Q: What does HSE06 give for Al on Si's site in HfSiO4 [I41/amd]?
A: The d_min(Al–O), q = +1 is 1.68 Å and the Δr(Al) from the lattice site, q = +1 is 0.21 Å.

Q: What does PBEsol on r2SCAN+rVV10 geometries give for a RuAl(110)/Pca2_1-Hf0.5Zr0.5O2(001)/RuAl(110) heterostructure under short-circuit boundary conditions (8 cation planes thick, ordered alloy, CsCl-type RuAl strained to fit the film, abrupt single-domain model, polarization counted from cubic fluorite, with 1/2 F added for each outermost cation at its top interface) (remark: not checked against measurements; such voltages were far off in lab checks, mostly with the wrong sign)?
A: The built-in potential at zero displacement field (top minus bottom electron barrier) is 0.13 V.

Task: estimate the r2SCAN on r2SCAN+rVV10 geometries result for an O atom (in CoHO2; bonded to O and Co; accepting an H bond from O) of the adsorbed product of the step O-Co(C5H5)* + H2O2 → O-Co(OOH)* + CpH (earlier: CoCp2 binds at O-H and loses Cp as CpH) on α-cristobalite SiO2(101) surface with 4.9 single silanol groups per nm² (adsorbate coverage of 0.61 per nm²) (remark: the product may have lower forms).
Answer: ground-state q_Bader(O) -0.58 e, Bader charge of O with the core hole (hole charge included) -0.32 e, O atomic spin moment (ground state) 0.15 Bohr magnetons, site-resolved O spin moment after core-hole creation 0.04 Bohr magnetons and number of electrons gained by the adsorbate on core-hole formation from Bader analysis, which overestimates the charge transfer 0.32

Q: What does HSE06 give for an S atom replacing the N of an N dangling bond backed by two Si, near the Si3N4 interface on polar GaN faces (2.7 Å into amorphous Si3N4 from interface 1 (Ga face, (0001), of GaN)) (remark: one site in one model)?
A: The spin-only total magnetic moment of the supercell, charge state +2 is 0.00 Bohr magnetons, the shortest bond distance from the S atom, to a neighbouring N, charge state +2 is 1.739 Å and the IAO-based partial atomic charge on S at total charge +2 is 0.11 e.